* amorphous SiO2 with 2.1 OSiMe3 and 2.1 OH groups per nm², recoil ejection of OH from the surface, OH launched as a whole with 8.33 eV along the outward normal, its O having 1 bond to surface Si and lying 4.09 Å below the outermost atom, 1.45 nm² surface cell, T = 0 K, single trajectory: r2SCAN molecular dynamics (remark: may be off, as the trajectory didn't conserve energy well; a learned potential made the glass) height gain of the OH after 5.64 fs 0.54 Å, height gain of the OH after 11.57 fs 1.03 Å, height gain of the OH after 19 fs 1.55 Å, height gain of the OH after 27.68 fs 2.01 Å, height gain of the OH after 42.63 fs 2.54 Å, height gain of the OH after 68.13 fs 3.01 Å
* Ni3Si (space group Pm-3m), diffusion of interstitial Ge: PBEsol on r2SCAN geometries (remark: not checked against measurements) migration energy in the (100) plane 0.79 eV, 3D migration barrier 1.24 eV, highest saddle-point energy along the Ge diffusion path relative to bulk Ge 4.47 eV
* chlorine-on-oxygen substitutional defect in amorphous indium-gallium-zinc oxide (In:Ga:Zn molar ratio of 2:3:1), O site, first coordination shell in the undefected structure: 2 Ga (1.85, 2.02 Å) + 1 In (2.09 Å): r2SCAN (remark: a learned potential made the glass; not checked against measurements; one site in one model) Fermi level, counted upwards from the conduction band minimum, at which the ion takes two electrons and parts into a neutral O vacancy and a distant ion (charge +1) 0.60 eV
* 4H-SiC (space group P63mc), pair made of a Cl dopant on a C site and a F interstitial (Cl(C)–F(i)), at a hexagonal (h) C lattice site, total spin moment 0 μB in the 0 charge state and 1 μB in the -1 charge state, a metastable rather than ground state in the 0 charge state: DD-r2SCAN (remark: a lower electronic state was found; such values missed their lab check) vertical optical ionization energy, electron to the conduction band, initial charge state -1 1.13 eV, vertical luminescence energy for valence-band hole capture, initial defect charge -1 2.37 eV
* cubic diamond (C), pair made of Sn at a substitutional site and a H interstitial (Sn(C)–H(i)), net spin moment: 0 μB for charge +1, 1 μB for charge 0: HISS (remark: the pair isn't bound at some charges; one vibration describes it poorly; such values missed their lab check) HR factor, q = +1, starting at the q = 0 geometry 13, effective phonon energy ħΩ in charge state +1, along the +1/0 configuration coordinate 133 meV, HR factor, q = 0, starting at the q = +1 geometry 8.4, effective phonon energy ħΩ in charge state 0, along the +1/0 configuration coordinate 110 meV, emission FWHM at 0 K for hole capture in charge state 0 0.25 eV
* clean Cu(100), ordered monolayer of the alcohol C12H26O (R-OH → RO* + ½ H2, R = dodecyl), surface density 4.51 molecules per nm², 2 in each cell: rev-vdW-DF2 (remark: not checked against measurements) monolayer formation energy per molecule from the uncoated substrate and the vapor (negative values favorable) -1.38 eV, ΔE_rxn per unit area (vs uncoated surface + gas, negative if exothermic) -6.2 eV/nm², work function of the unfunctionalized surface 4.81 eV
* Pt (space group Fm-3m), interstitial F at the 1/2⟨110⟩ 60° dislocation, Burgers vector 1/2⟨110⟩, line along ⟨110⟩, glide plane (111), one defect per 8.3 Å of line: PBEsol d_NN(F) in the bulk 2.06 Å, net charge on the fluorine atom from Löwdin population analysis, in the bulk -0.46 e
* near-interface V_Mo in a-HfO2/1L MoS2, 3.1 Å into the monolayer MoS2 from interface 2, at a site bonded to 6 S, Fermi level at the VBM of monolayer MoS2, against bcc Mo: HISS (remark: one site in one model; not converged with the cell's size; a broken-symmetry spin state; a hybrid's energy for a metal is a doubtful reference; not checked against measurements) formation energy of the defect with charge q = +4 4.81 eV, formation energy of the defect with charge q = +3 5.11 eV, formation energy of the defect with charge q = +2 5.80 eV
* clean InP(110) surface, surface In atom (bonded to 3 P, and to N of the adsorbate; 0.2 Å below the adsorbate-free surface's top heavy atom; one of 2 alike) beside reacted Sn(NMe2)4 (split into C6H18N3Sn (on In) and C2H6N (on P)), coverage 0.68 × 10¹⁴ cm⁻²: HSE06 ΔSCF on r2SCAN+rVV10 geometries (remark: its lab check passed, but had no case like this; other products may be lower) In 3d5/2 BE shift from the substrate signal 0.02 eV
* Mn in place of Ni at the NiAl(110) / TaN(0001) (WC-type, Ta-terminated) coincidence interface, site of lowest segregation energy, one solute atom per 1.51 nm², near-coincidence match of 13:20 surface cells, in-plane rotation 16.1°, misfit accommodated by straining TaN 1.5% and -0.6%: r2SCAN (remark: an idealized interface, with no sites tried inside the TaN) shortest Mn-Al distance from the solute 2.50 Å, shortest Mn-Ta distance from the solute 2.66 Å, shortest Mn-Ni distance from the solute 2.79 Å, μ_Hirshfeld(Mn solute) 2.95 μB, V_Vor(Mn solute) 13.9 Å3
* Mn_2 on unpassivated Si(100) p(2×2) (buckled-dimer reconstruction), most stable cluster geometry obtained, surface reaction not included: rev-vdW-DF2 (remark: the same calculation in r2SCAN+rVV10 missed its lab check; the intact adatom is only metastable) energy released per atom when isolated adatoms aggregate into the cluster (positive if exothermic) 0.12 eV, E_(N−1) + E_1 − E_N (adsorbed clusters and isolated adatom) 0.24 eV
* OH/H-terminated Si0.5Ge0.5(100) (OH on Si and H on Ge of each dimer, alternating sides along the row), O atom (in C5H2F6O2; bonded to C, and to Si of the surface; accepting an H bond from O) of reacted hexafluoroacetylacetone (enol) (inserted into a surface Ge-Si bond), coverage 0.82 × 10¹⁴ cm⁻²: r2SCAN ΔSCF on r2SCAN+rVV10 geometries (remark: its lab check passed, but had no case like this; one random arrangement of the alloy; other products may be lower) E_B(O 1s) (adsorbate-free surface E_vac = 0, calibrated to one experimental line) 536.68 eV